Computed values

xenotime yttrium phosphate was studied in r2SCAN0, where its maximum phonon frequency at Γ with the non-analytical term correction equals 1229 cm-1. When Tl3AsSe3 (R3m) is measured, a = 9.8, c = 7.08 Å. thallium arsenic selenide (Tl3AsSe3) (R3m, rhombohedral) was studied in MS2, where its a-axis lattice constant equals 9.887 angstrom and its unit cell dimension c equals 7.117 angstrom.